Task: estimate the r²SCAN result for the (112) facet of VRhO4 in Cmcm (top layer a half layer of O, then a half layer of O and O).
Answer: surface energy per unit area 1.27 J m-2

Q: What does r2SCAN with HSE06 band edges give for SnMg6O8 in Fm-3m (remark: The perfect crystal gains by a distortion that a defect or a carrier set off in another calculation, so it is probably unstable at 0 K, and these numbers are for the undistorted form)?
A: The p-type pinning level above the valence band edge is 2.40 eV and the E_C − E_F at the n-type dopability limit is 1.40 eV.

Task: estimate the HSE06 result for the (100) surface of CsHSO4 in P21/c (ending in O over H, from the bulk band edges).
Answer: EA 0.88 eV

Task: estimate the r²SCAN result for the (01-12) facet of VNaSe2 in R-3m (top layer Se, then NaV).
Answer: vacuum work function 4.67 eV